Within HSE06@PBE, a neutral As-on-P antisite defect (As_P) in Ga5P2As3 (Cm, No. 8) (calculated in a cell of 30 atoms) is found to have a theoretical gap between filled and empty levels of 1.743 eV.

Within rSCAN, a C substitutional on Ge (C_Ge) (site 4 of 5) in SiGe7 (Amm2, No. 38) (1 out of 28) is found to have a theoretical gap between filled and empty levels of 0.000 eV.

A Ge substitutional on Ga (Ge_Ga) (site 3 of 3) in Ga3Al2As2Sb3 (R3m, No. 160) (16.7% Ge doping) was studied in RPBE, where its theoretical gap between filled and empty levels equals 0.000 eV.

A vanadium substitutional on Ti (site 1 of 2) in BaSr2Ti3O9 (P-3m1, No. 164) (1 out of 9) was studied in HSE06 hybrid DFT, where its theoretical gap between filled and empty levels equals 2.088 eV, its net spin moment of the cell equals 1 μB and its largest spin moment on one atom equals 0.782 μB.

Within DFT (PBE), a neutral Zn-on-S antisite defect (Zn_S) in Zn4SSeTe2 (Cm, No. 8) (calculated in a cell of 32 atoms) (remark: doubtful) is found to have a theoretical gap between filled and empty levels of 0.505 eV.

A neutral Sn monovacancy (V_Sn) in Si2GeSn (P3m1, No. 156) (calculated in a cell of 36 atoms) was studied in DFT (PBEsol), where its theoretical gap between filled and empty levels equals 0.000 eV.

Within mBJ, a neutral Si-on-Ge antisite defect (Si_Ge) (next to 3 Ge and 1 Si) in Ge2Si (P3m1, No. 156) (+4.5% equibiaxial strain in (0001) ∥ cubic {111}, supercell size: 24 atoms) is found to have a theoretical gap between filled and empty levels of 0.165 eV.

Within rSCAN, neutral interstitial Sn (Sn_i) in SnSi7 (R3m, No. 160) (calculated in a cell of 32 atoms) is found to have a theoretical gap between filled and empty levels of 0.000 eV.

A F substitutional on O (F_O) (site 1 of 10) in Ta3VO10 (Pm, No. 6) (10% F doping) was studied in PBE0, where its theoretical gap between filled and empty levels equals 2.083 eV, its net spin moment of the cell equals 0.999 μB and its largest spin moment on one atom equals 1.014 μB.

Within DFT (PBE), a Cd substitutional on In (Cd_In) (site 2 of 4) in In4AlAs5 (R3m, No. 160) (8.33% Cd doping) is found to have a theoretical gap between filled and empty levels of 0.000 eV.

A neutral Sn monovacancy (V_Sn) in MgSnN2 (R3m, No. 160) (calculated in a cell of 64 atoms) was studied in DFT-LDA, where its theoretical gap between filled and empty levels equals 0.000 eV.

A neutral Ge vacancy (site 8 of 9) in Ge3Si (P3m1) (48-atom cell) was studied in HSE06 hybrid DFT (remark: doubtful: the moment doesn't fit the electron count, so bands are partly filled on this k-mesh), where its theoretical gap between filled and empty levels equals 0.000 eV, its net spin moment of the cell equals 0.987 μB and its largest spin moment on one atom equals 0.172 μB.

N substituting for O (site 3 of 6) in MgZn2O3 (P3m1) (16.7% N) was studied in DFT-LDA, where its theoretical gap between filled and empty levels equals 0.000 eV.

Within r2SCAN meta-GGA, In3GaAlSb5 (R3m) is found to have a theoretical gap between filled and empty levels of 0.000 eV.

A neutral Si-on-Mo antisite defect (Si_Mo) in W2MoSi6 (C222, No. 21) (calculated in a cell of 36 atoms) was studied in MS2, where its theoretical gap between filled and empty levels equals 0.000 eV.

A Sb substitutional on Se (Sb_Se) (site 1 of 4) in In6Ga6TeS2Se9 (P31m, No. 157) (1 out of 9) was studied in PBE+D3(BJ), where its theoretical gap between filled and empty levels equals 0.000 eV.

Within rev-vdW-DF2, SnSiGe2 (P-4m2, No. 115) is found to have a theoretical gap between filled and empty levels of 0.062 eV.

Within r2SCANh+D4, ThGa2 (I41/amd, No. 141) (biaxially strained by +1.6% in the (001) plane) is found to have a theoretical gap between filled and empty levels of 0.026 eV.

Within DFT (PBE), neutral O at an interstitial site (O_i) in YbMg2Bi2 (P-3m1, No. 164) (30-atom supercell at -1.2% (0001) epitaxial strain) (remark: 4f levels left out) is found to have a theoretical gap between filled and empty levels of 0.000 eV.

A neutral In-on-Al antisite defect (In_Al) in Sc2In2AlN5 (R3m, No. 160) (calculated in a cell of 40 atoms) was studied in DFT (PBE), where its theoretical gap between filled and empty levels equals 1.012 eV.

A neutral Mn monovacancy (V_Mn) in ilmenite-type MnNiO3 (calculated in a cell of 40 atoms) was studied in DFT (PBEsol), where its theoretical gap between filled and empty levels equals 0.000 eV.

Te-I was studied in WC, where its theoretical gap between filled and empty levels equals 0.000 eV.

A Pb substitutional on Sb (Pb_Sb) in RhSb3 (Im-3, No. 204) (8.33% Pb doping) was studied in DFT (PBE), where its theoretical gap between filled and empty levels equals 0.000 eV.

Sn substituting for As in In4AlGaP4As2 (P2) (1 in 4) was studied in HSE03, where its theoretical gap between filled and empty levels equals 0.000 eV and its largest spin moment on one atom equals 0.328 μB.

Within MS2, a Ge substitutional on Ga (Ge_Ga) (site 2 of 3) in Ga3Al5As8 (P3m1, No. 156) (1 out of 9) is found to have a theoretical gap between filled and empty levels of 0.000 eV.

Within DFT (PBEsol), a neutral P monovacancy (V_P) in In2PSb (P-4m2, No. 115) (calculated in a cell of 32 atoms) is found to have a theoretical gap between filled and empty levels of 0.000 eV.

Within LDA+U, neutral interstitial Sn (Sn_i) in stannite-type Cu2CoSnS4 (calculated in a cell of 32 atoms) (remark: doubtful: the moment doesn't fit the electron count, so bands are partly filled on this k-mesh) is found to have a theoretical gap between filled and empty levels of 0.000 eV.

Within DFT (PBE), a neutral Ga-on-Cu antisite defect (Ga_Cu) (site 2 of 2) in Cu2InGaO4 (Pmma, No. 51) (calculated in a cell of 32 atoms) is found to have a theoretical gap between filled and empty levels of 0.195 eV.

Within r2SCAN meta-GGA, CdHgSe2 (P-4m2, No. 115) is found to have a theoretical gap between filled and empty levels of 0.176 eV.

Within HSE06 hybrid DFT, a neutral Mo vacancy in 2H-MoS2 (P63/mmc) (under +1% of biaxial strain in the (0001) plane, 24-atom cell) (remark: doubtful: the moment doesn't fit the electron count, so bands are partly filled on this k-mesh) is found to have a theoretical gap between filled and empty levels of 0.000 eV, a net spin moment of the cell of 1.5 μB and a largest spin moment on one atom of 0.148 μB.

An In substitutional on Li (In_Li) (next to 4 Bi and 4 Li) in cubic Li3Bi (Fm-3m, No. 225) (2.08% In doping) was studied in HSEsol (remark: doubtful: the step to a band edge, which was taken from another method's bands, may not hold here), where its theoretical gap between filled and empty levels equals 0.037 eV.

Within PBE+D3, a P substitutional on Se (P_Se) (site 1 of 3) in In2Ga2Se3Te (P1, No. 1) (at a (100) biaxial strain of +1% (ordered structure's axes), site fraction 1/12) is found to have a theoretical gap between filled and empty levels of 0.000 eV.